First-principles data

Calculations on substitutional Te on the Sn site (Te(Sn)) in Sr2SnO4 (P42/ncm) (1 in every 4 substituted) with DFT-r2SCAN (remark: doubtful) yield a ΔE_sub of 3.68 eV. With DFT-PBEsol, we obtain for As substituting for Si (site 4 of 4) in CoPd3Si4 (Pm) (1 in 16) a ΔE_sub of 0.75 eV. Calculations on a substitutional Mg dopant (Mg(Ni)) in face-centered cubic Ni (1 in every 27 substituted) with DFT-PBEsol yield a ΔE_sub of 0.01 eV. With r²SCAN+D4, we obtain for substitutional Cd on the Hg site (Cd(Hg)) in Cu2HgSiSeTe3 (Cm) (1 in every 4 substituted) a ΔE_sub of -0.70 eV. Calculations on substitutional Sb on the Te site (Sb(Te)) in HfSTe (P-3m1) (1 in every 8 substituted) with r²SCAN-L (remark: doubtful: it includes the strain energy of another functional's geometry) yield a ΔE_sub of 1.39 eV. With DFT-PBEsol, we obtain for substitutional N on the S site (N(S)) in Sc5Sb3S (P-31m) (1 in every 6 substituted) a ΔE_sub of 0.61 eV. Calculations on substitutional S on the N site (S(N)) in filled beta-Mn-type Mo3Ni2N (1 in every 4 substituted) with DFT-HSE06 yield a ΔE_sub of 2.58 eV. With PET-OMat-S (machine-learned potential), we obtain for Ti substituting for Zr in cubic BaZrO3 (Pm-3m) (1 in 8) a ΔE_sub of 1.28 eV. With DFT-HSE06, we obtain for substitutional Nb on the Mo site (Nb(Mo)) in TaMoAs2 (P-3m1) (1 in every 9 substituted) a ΔE_sub of -1.17 eV. Calculations on substitutional Ag on the In site (Ag(In)) (site 1 of 2) in ε-InSe (1 in every 16 substituted) with r²SCAN+D3(BJ) (remark: doubtful) yield a ΔE_sub of 2.14 eV. Calculations on substitutional Ga on the Ge site (Ga(Ge)) (3-fold site) in ZrGe2N4 (R3m) (1 in every 8 substituted) with PET-OMat-S (machine-learned potential) yield a ΔE_sub of 0.26 eV. Calculations on As substituting for S (next to 3 W) in W3VS6Se2 (Imm2) (1 in 12) with HSE06+D3(BJ) (remark: doubtful: it includes the strain energy of another functional's geometry) yield a ΔE_sub of 2.57 eV.